First-principles data

InGaZnO₄ in a low-density amorphous state at 5.24 g/cm³, O atom (bonded to 2 In and 1 Ga at 1.87 to 2.15 Å), pristine, quenched model 8; r2SCAN with semicore states (remark: such values missed their lab check; a learned potential made the glass); ¹⁷O C_Q 5.69 MHz